First-principles data

Compound; Theory; Remark; ΔG of adsorption at 200 °C and a pressure of 10 Pa, harmonic adsorbate model [eV]; ΔG of adsorption at 300 °C and a pressure of 10 Pa, harmonic adsorbate model [eV]; ΔG of adsorption at 400 °C and a pressure of 10 Pa, harmonic adsorbate model [eV]
CH3CHCHC(CH3)O on η2-CuAl(001), Al/Cu termination, axes chosen so that b < c < a; RPBE//rev-vdW-DF2; the same calculation in rev-vdW-DF2 missed its lab check on binding energies; -0.12; 0.18; 0.48
SiBr3N(CH3)2 on the Si/Ti-terminated C54 TiSi2(131) surface (a < b < c setting); r2SCAN+rVV10//rev-vdW-DF2; "the same calculation in rev-vdW-DF2 missed its lab check on binding energies; some starts fell apart, so it may be short-lived"; 0.01; 0.29; 0.57